Simulation summary

single C atom on a pristine freestanding h-BN monolayer
functional: RPBE-D3(0) on r²SCAN+rVV10 geometries
remark: r2SCAN+rVV10 missed the one such barrier measured; bonds of the sheet break open; a trap on the path costs more to leave; the atom probably desorbs more easily than it passes; assumes that the spin changes freely; partly strain, at r2SCAN+rVV10's lattice constant
barrier to pass through the sheet from where it lands: 1.54 eV

InN, indium-site silicon (Si_{In}), charge state +1
functional: hybrid DFT (HSE06)
distance from Si to N (the nearest N): 1.81 Å
stretching force constant between Si and N (the nearest N): 9.1 eV/Å²
distance from Si to N (the 2nd to 4th nearest N): 1.82 Å
stretching force constant between Si and N (the 2nd to 4th nearest N): 8.0 eV/Å²

hexagonal La2O3, lanthanum-site aluminum next to interstitial oxygen (Al_{La}–O_{i}), charge +1, spin 1/2, about C1 symmetry, nucleus: La with 7 O at 2.34 to 2.72 Å, 4.79 Å from the atom with the most spin
functional: r²SCAN on HSE06 geometries
remark: the isotropic part lacks core polarization
isotropic ¹³⁹La hyperfine coupling a: 23.5 MHz
axial ¹³⁹La hyperfine coupling b (A∥ = a + 2b): 5.07 MHz

(001)-oriented polar orthorhombic HfO2 (space group Pca2_1) between short-circuited titanium-terminated TiN(111) electrodes, 8 cation planes thick, rock-salt TiN strained to fit the film, abrupt single-domain model, polarization counted from cubic fluorite, with 1/2 F added for each outermost cation at its top interface, polarized toward the top interface, planes counted from the interface that the polarization points away from
functional: r²SCAN+rVV10
remark: not checked against measurements
mean cation Bader charge in cation plane 7: 2.64 e
mean cation Bader charge in cation plane 8: 2.08 e